formula; space group; system; functional; remark; result
clean (110) surface of RuAl; -; O atom (bonded to S) of intact adsorbed SO2, coverage = 1.00/nm2; r²SCAN ΔSCF on r²SCAN+rVV10 geometries; its lab check passed, but had no case like this; O 1s core-level binding energy relative to EF (calibrated against one experimental peak) 529.88 eV
single gas-phase pair of neutral Ge and Y atoms; -; state: lowest found, energy reference: free atoms; scalar-relativistic ωB97M-V; not checked against measurements; "interaction energy ΔE_int at 1.3 Å 43.46 eV; interaction energy ΔE_int at 1.4 Å 28.51 eV; interaction energy ΔE_int at 1.5 Å 18.55 eV; interaction energy ΔE_int at 1.6 Å 11.88 eV; interaction energy ΔE_int at 1.8 Å 4.255 eV; interaction energy ΔE_int at 2 Å 0.694 eV"
O interstitial in amorphous In-Ga-O (In:Ga = 2:1); -; at a site where it rests at charge 0 as a peroxide ion, with O bonded to Ga at 1.98 Å, In at 2.30 Å, In at 2.32 Å, and O bonded to Ga at 2.13 Å, In at 2.13 Å; HISS; "a learned potential made the glass; not checked against measurements, and a related check on crystals missed; one site in one model"; "transition level ε(0/2-) measured down from the CBM 1.47 eV; transition level ε(0/2-) measured from the VBM 1.83 eV"
RuO₄ on clean Cu(111); -; adsorbed without dissociation, 1.14/nm²; r²SCAN+rVV10; -; "Bader charge on the adsorbate (net, positive for electron loss) -1.92 e; work function change upon adsorption 0.56 eV"
reaction Pt(CH3)2(CO)2(g) + SiH3CH3(g) → PtSi(s) + 2 CO(g) + 3/2 H2(g) + 3 CH3(g); -; -; optB88-vdW//rev-vdW-DF2; this method missed its lab check, putting depositions too far uphill; "ΔEel for the reaction 4.83 eV; reaction free energy at 200 °C with each gas at 1 bar 1.51 eV; reaction free energy at 300 °C with each gas at 1 bar 0.92 eV; reaction free energy at 400 °C with each gas at 1 bar 0.33 eV"
an O vacancy in a stack of amorphous ZrO2 between TiN(001) electrodes with 5.2 more O per nm²; -; 2.0 Å from the electrode's outer plane at interface 2, at a site bonded to 1 Ti + 2 Zr, 8.6×10¹³ per cm²; DFT (PBEsol); "one site in one model; the defect moves or rebonds away from this site; includes another atom's leaving its site"; number of electrons transferred from the defect to the electrode (Bader) 0.96
reaction Ta((CH3)3CN)(N(CH3)2)3(g) + 2 SiH2I2(g) → TaSi2(s) + CH3C(CH2)CH3(g) + 2 CH3NCH2(g) + 2 HCN(g) + 7/2 H2(g) + 4 HI(g); -; -; optB88-vdW//rev-vdW-DF2; this method missed its lab check, putting depositions too far uphill; "ΔEel for the reaction 9.54 eV; reaction free energy at 200 °C with each gas at 1 bar 2.04 eV; reaction free energy at 300 °C with each gas at 1 bar 0.74 eV; reaction free energy at 400 °C with each gas at 1 bar -0.57 eV"
gaseous GaMe2(SH); -; name: dimethyl(sulfanyl)gallium; ωB97M-V//ωB97X-D3(BJ); -; energy of the relaxed cation relative to the cation at the neutral geometry -0.60 eV
gaseous MgEtCl; -; name: chloro(ethyl)magnesium; binary-encounter-Bethe (BEB) theory on Hartree-Fock orbitals with an ωB97M-V threshold; not checked against measurements; "electron-impact total ionization cross section (TICS) at 70 eV 11.8 Å²; electron-impact total ionization cross section (TICS) at 100 eV 11.2 Å²; electron-impact total ionization cross section (TICS) at 200 eV 8.50 Å²; electron-impact total ionization cross section (TICS) at 500 eV 4.82 Å²; electron-impact total ionization cross section (TICS) at 1000 eV 2.88 Å²"
wurtzite ZnO co-doped with Na (4.17% of cation sites) and Y (4.17% of cation sites); -; zero pressure, one Zn₄₄Na₂Y₂O₄₈ SQS, single-domain state; r²SCAN+rVV10; this method missed its lab check; "piezoelectric strain constant d33 19.1 pm/V; piezoelectric strain constant d31 -8.8 pm/V; piezoelectric strain constant d15 -14.7 pm/V; effective thin-film piezoelectric constant d33,f, clamped in plane, along c 8.38 pm/V"
the gas-phase dissociation SiH3(CH2Ph) → SiH3 + CH2Ph; -; -; PBE0-D3(BJ)//ωB97X-D3(BJ); not checked against measurements; bond dissociation energy (BDE) at 0 K 3.05 eV
gas-phase reaction [AlI3]2 → 2 AlI3; -; -; a collision-limit estimate on ωB97M-V//PBE0-D3(BJ); not checked against measurements; "upper-limit estimate of log10(k∞ / s⁻¹) at T = 200 °C 7.3; upper-limit estimate of log10(k∞ / s⁻¹) at T = 300 °C 9.4; upper-limit estimate of log10(k∞ / s⁻¹) at T = 400 °C 10.9"
H-covered 2×2 AlN(0001) with adsorbed N adatoms; -; reaction NH2(g) + H* → NH3(g) (abstraction by a radical) at a surface N adatom, cell cross-section 1.00 nm² parallel to the surface; ωB97M-V//r²SCAN+rVV10; "r2SCAN+rVV10 missed its lab check on barriers; no saddle was found; the barrier may be largely the molecule's release from another site; the surface has already gained unpaired spins"; Ea from the adsorbed state 2.17 eV
Ta₆Ga₅; P6₃/mmc, no. 194; r2SCAN-relaxed structure; r²SCAN+SOC + Boltzmann transport with a constant mean free path; the same calculation in r2SCAN missed its lab check; "single-band carrier concentration at 295 K from the absolute value of the mean RH 0.965 ×10²² cm⁻³; μH(295 K) per nm of mean free path 2.83 cm²/Vs"
a-InGaZnO₄ cooled at a rate of 270 × 10¹² K/s; -; "In atom (bonded to 6 O; 3.55 Å from the defect) at an O vacancy holding one H (charge -1; as H on metal; the missing O was bonded to 2 In, 1 Ga and 1 Zn; nearest metals Ga at 1.8 Å, Zn at 1.9 Å, In at 2.3 Å, In at 3.5 Å and In at 3.6 Å)"; DFT (r2SCAN); "such values missed their lab check, which had only other elements; a learned potential made the glass; metals trap two of the electrons, and in HSE06 such forms are almost never as stable as charge +1; includes a lasting rearrangement of the glass"; "¹¹⁵In NQCC (C_Q) 115 MHz; EFG asymmetry parameter η 0.56"
an isolated pair of neutral H and I atoms; -; lowest electronic state found, relative to the separate atoms; scalar-relativistic ωB97M-V; not checked against measurements; "interaction energy ΔE_int at 1.2 Å -0.036 eV; interaction energy ΔE_int at 1.3 Å -1.799 eV"
gas-phase reaction Zr(nPr)4 → ZrH(nPr)3 + propene; -; -; r²SCAN-D4//ωB97M-V; "not checked against measurements; the saddle lies below the separated products"; single-step enthalpy barrier at 298 K 87.7 kJ mol⁻¹
gaseous S3; -; name: trisulfur; ωB97X-D3(BJ); -; "harmonic frequency 1 of 3 (lowest to highest) 269 1/cm; harmonic frequency 2 of 3 (lowest to highest) 548 1/cm; harmonic frequency 3 of 3 (lowest to highest) 736 1/cm"
gas-phase reaction TiEtCl3 → TiEtCl2 + Cl; -; -; ωB97M(2)//PBE0-D3(BJ); -; enthalpy of bond dissociation at 298 K 416.3 kJ mol⁻¹
CH₂CHCHO on the (111) surface of rhodium; -; -; r²SCAN+rVV10//rev-vdW-DF2; "the same calculation in rev-vdW-DF2 missed its lab check on binding energies; the slab's lower magnetic state isn't used"; "adsorption free energy in the harmonic approximation at 200 °C and 10 Pa -1.12 eV; adsorption free energy in the harmonic approximation at 300 °C and 10 Pa -0.83 eV; adsorption free energy in the harmonic approximation at 400 °C and 10 Pa -0.54 eV"
the gas-phase reaction Sn(NH2)3(NMe2) → Sn(NH2)2(NMe2) + NH2; -; -; PBE0-D3(BJ); not checked against measurements; "enthalpy of bond dissociation at 298 K 281.8 kJ mol⁻¹; molar reaction entropy Δ_rS_m at 298 K and 1 bar 167 J/(mol K)"
amorphous SiBCN containing 8 atomic percent hydrogen (modeled as Si₂₈B₂₄N₅₄C₈H₁₀); -; reaction B-C + HF → B-F + H-C of one molecule with one B-C bond, single bond of length 1.55 Å chosen for a low saddle-point energy, nearest neighbours 2 N and 1 C for the attacked B, 3 B and 1 Si for the leaving C, angles to the bond at the latter 93°, 99° and 105°; transition-state theory on r²SCAN+rVV10; "not checked against measurements; the glass is a bond-switching model; no tunnelling or back reaction"; "log10 of the pre-exponential factor in s⁻¹ at 25 °C, including the zero-point contribution 13.9; log10 of the pre-exponential factor in s⁻¹ at 400 °C, including the zero-point contribution 12.9; log10 of the pre-exponential factor in s⁻¹ at 900 °C, including the zero-point contribution 12.7"
Mo(N(CH₃)₂)(NH)* → Mo(NH)* + N(CH₃)₂* on the Mo/N-terminated β-Mo₂N(001) surface; -; -; RPBE//rev-vdW-DF2; "this method puts whole depositions too far uphill; the program warned about an electronic state"; energy of reaction with all species adsorbed separately 1.20 eV
pristine Mo(110); -; "surface Mo atom (bonded to 10 Mo, and to Ga of the adsorbate; 0.1 Å above the adsorbate-free surface's top heavy atom; one of 3 alike) beside reacted GaCl3 (split into Ga (on Mo) and 3 × Cl (on Mo)), coverage = 0.89/nm2"; PBEsol ΔSCF on r²SCAN+rVV10 geometries; "its lab check passed, but had no case like this; other products may be lower"; "Mo 3d5/2 core-level binding energy relative to EF (calibrated against one experimental peak) 227.70 eV; ΔBE(Mo 3d5/2) vs. the substrate peak -0.20 eV"